Computed values

Substitutional gallium on the phosphorus site (Ga_P) in Pt5InP [P4/mmm] (substitution level 1/4) was studied in DFT (PBE), where its electronic DOS in a window of about ±0.4 eV centered on the Fermi energy equals 0.294 states/eV per atom.

Within DFT (PBEsol), a neutral silicon interstitial (Si_i) in alpha-zirconium monosilicide [Pnma] (calculated in a cell of 32 atoms) is found to have an electronic DOS in a window of about ±0.4 eV centered on the Fermi energy of 0.356 states/eV per atom.